Computed values

[HSE06 ΔSCF on r2SCAN+rVV10 geometries] hydroxylated (-111) face of monoclinic-phase HfO2 bearing 2.3 terminal and 2.3 bridging OH groups per square nanometer, surface Hf atom (bonded to 6 O, and to F of the adsorbate; 1.6 Å below the adsorbate-free surface's top heavy atom; one of 2 alike) beside intact adsorbed WF6, adsorbate coverage of 0.76 per nm² (remark: its lab check passed, but had no case like this; less sure for a transition metal in a compound): hafnium 4f7/2 core-electron binding energy shift (ΔCEBE) from the same level in the substrate = 0.33 eV
[PBEsol ΔSCF on r2SCAN+rVV10 geometries] NH2/NH-terminated β-Si3N4(0001) with 6.0 NH2 nm⁻² and 6.0 NH nm⁻², Hf atom (in C9H24HfN3; bonded to 3 N, and to 2 N of the surface) of the adsorbed product of the step N-H* + Hf(NEtMe)4 → N-Hf(NEtMe)3* + HNEtMe, adsorbate coverage of 0.67 per nm² (remark: not checked against measurements; the product may have lower forms; less sure for a transition metal in a compound): Hf 4f7/2 core-level shift (CLS) referenced to Hf coordinated by 4 N in the free Hf(NEtMe)4 molecule = -0.92 eV